Computed values

| Compound | System | Functional | Remark | Result |
|---|---|---|---|---|
| hydroxylated (0001) surface of wurtzite ZnO with 5.6 bridging OH groups per nm² | surface Zn atom (bonded to 3 O, and to N of the adsorbate; 1.1 Å below the adsorbate-free surface's top heavy atom) beside the adsorbed product of the step O-In(NMe2)2* + H2O → O-In(NMe2)(OH)* + HNMe2 (earlier: In(NMe2)3 monomer binds at O-H and loses NMe2 as HNMe2), at a coverage of 0.92/nm² | r2SCAN ΔSCF on r2SCAN+rVV10 geometries | its lab check passed, but had no case like this; the slab has an unscreened polarization field; the slab's own field lowers the top's lines by roughly 0.2 eV against the substrate's; the product may have lower forms | Zn 2p3/2 CLS relative to the substrate component 0.24 eV; Zn 2p3/2 CLS in the initial-state approximation, relative to the substrate peak 0.25 eV |
| bare Cu(110) slab | Zn atom (in C2H5Zn; bonded to C, and to 5 Cu of the surface) of the adsorbed product of the step ZnEt2 → ZnEt* + Et*, at a coverage of 0.93/nm² | RPBE ΔSCF on r2SCAN+rVV10 geometries | not checked against measurements; the product may have lower forms | work-function-corrected Zn 2p3/2 core-level shift relative to Zn bonded to 2 C in gaseous ZnEt2 (adsorbate-free surface Φ added) -2.93 eV |
| bare Pt(111) slab | Zn atom (bonded to 3 Pt of the surface) of the adsorbed product of the step ZnEt* → Zn* + Et* (earlier: ZnEt2 dissociates at its bond to Et), at a coverage of 0.94/nm² | PBEsol ΔSCF on r2SCAN+rVV10 geometries | not checked against measurements; the program warned about the relaxation's electronic state; the product may have lower forms | work-function-corrected Zn 2p3/2 core-level shift relative to Zn bonded to 2 C in gaseous ZnEt2 (adsorbate-free surface Φ added) -1.62 eV |
| amorphous InGaZnO4 with a surface OH density of 6.9 nm⁻² | surface Zn atom (bonded to 4 O; 2.5 Å below the adsorbate-free surface's top heavy atom) beside the adsorbed product of the step O-AlEt2* + H2O → O-AlEt(OH)* + C2H6 (earlier: AlEt3 monomer binds at O-H and loses Et as C2H6), at a coverage of 0.86/nm² | r2SCAN ΔSCF on r2SCAN+rVV10 geometries | its lab check passed, but had no case like this; one small patch, and a learned potential made the glass; the surface is metastable, as it has a lower form; the product may have lower forms | Zn 2p3/2 CLS relative to the substrate component 0.13 eV; Zn 2p3/2 CLS in the initial-state approximation, relative to the substrate peak -0.08 eV; final-state term of ΔEB(Zn 2p3/2) relative to the substrate peak 0.21 eV |
| Ge(100)-(2×1) with one OH and one H coadsorbed on each dimer in a non-alternating arrangement along the row | Zn atom (in C2H5Zn; bonded to C, and to 2 O of the surface) of reacted ZnEt2 (split into C2H6OZn (with OH from the slab, on O) and C2H5 (on Ge)), at a coverage of 0.78/nm² | r2SCAN ΔSCF on r2SCAN+rVV10 geometries | not checked against measurements; other products may be lower | core-level Zn 2p3/2 binding-energy shift relative to Zn bonded to 2 C in gaseous ZnEt2 -1.95 eV; initial-state part of the Zn 2p3/2 shift (relative to Zn bonded to 2 C in gaseous ZnEt2) -0.50 eV; final-state (screening) part of the Zn 2p3/2 shift (relative to Zn bonded to 2 C in gaseous ZnEt2) -1.45 eV |
| sphalerite-type ZnS(110) with one H2S for each top-layer Zn, one third of them dissociated into SH and H | surface Zn atom (bonded to 3 S, and to Cl of the adsorbate; 2.1 Å below the adsorbate-free surface's top heavy atom) beside reacted HfCl4 (turned into Cl4H2HfS (with H2S from the slab, on S and Zn)), at a coverage of 0.82/nm² | HSE06 ΔSCF on r2SCAN+rVV10 geometries | its lab check passed, but had no case like this; the surface is metastable, as it has a lower form; other products may be lower | Zn 2p3/2 CLS relative to the substrate component 0.05 eV |